Ga3Al3As5Sb (P3m1) by HSE06 → theoretical minimum vertical band gap 0.683 eV
ordered CuCl₀.₅Br₀.₅ (P3m1, #156) by LDA → theoretical minimum vertical band gap 0.541 eV
zinc-blende SeZn (F4̄3m, #216), (001) biaxial strain, ε = +2% by GW (G0W0@PBE) → theoretical minimum vertical band gap 2.174 eV; vs experimental value: unstrained SeZn (cubic, F-43m): band gap = 2.8 eV
Mg₂Cd₂HgSe₅ (magnesium cadmium mercury selenide) (P3m1, #156), +3% biaxial strain parallel to (112̄0), zero out-of-plane strain by BLYP+D3(BJ) → theoretical minimum vertical band gap 0.232 eV
LaOF (F-43m) by rSCAN → theoretical minimum vertical band gap 5.462 eV
Sc₂YN₃ (scandium yttrium nitride) (C2/m, #12) by WC (remark: doubtful: the gap is so narrow that the bands may be crossed or inverted) → theoretical minimum vertical band gap 0.530 eV
TlLaTa₂O₇ (thallium lanthanum tantalum oxide) (P4/mmm, #123) by HSE06@PBE → theoretical minimum vertical band gap 4.267 eV
Cs₂Pt₃S₂Se₂ (Fmm2, #42), (001) biaxial strain, ε = -1% by HSE06@PBE → theoretical minimum vertical band gap 2.494 eV
B1 OZn, (110) biaxial strain, ε = -3% by HSE06@PBE → theoretical minimum vertical band gap 3.381 eV; vs experimental value: unstrained OZn (wurtzite, P63mc): band gap = 3.2 eV
Al2AsP (P-4m2), -1% uniaxial strain along [110] by HSE06 → theoretical minimum vertical band gap 2.220 eV
In₂ScAlN₄ (indium scandium aluminum nitride) (Pm, #6), fixed In₂GaAlN₄ cell by HSE06 → theoretical minimum vertical band gap 2.218 eV
S₃Sb₂ (C2/m, #12) by GW (G0W0@PBE) → theoretical minimum vertical band gap 1.267 eV; vs experimental value: S3Sb2 (Pnma): smallest direct gap = 1.72 eV (single crystal, direct, optical absorption)